| compound | space group | system | theory | result |
|---|---|---|---|---|
| Hf2CrMn | Fm-3m | - | SevenNet-l3i5 (machine-learned potential) | modulus of rigidity (Hill average) 14.99 GPa; Young's modulus E in the Hill approximation 43.50 GPa; second-order elastic constant C11 197.8 GPa; second-order elastic constant C12 123.4 GPa; second-order elastic constant C44 7.28 GPa; Poisson's ratio (Hill) 0.451 |
| TlFeCl6 | R-3 | moments aligned in the same direction | hybrid DFT (HSE06) | calculated band gap 1.82 eV |
| RbTiBr3 | P6_3/mmc | biaxial ε∥ = -1.6%, (11-20) plane | PBEsol+DMFT | largest paramagnetic-state d-shell local moment at long times 1.379 μB; largest instantaneous d-shell moment m_inst 1.844 μB; m*/m_band 3.588 |
| NaLiLuSbS4 | P2/m | - | revTPSS | harmonic average of the effective mass of holes over crystal directions 0.361 mₑ |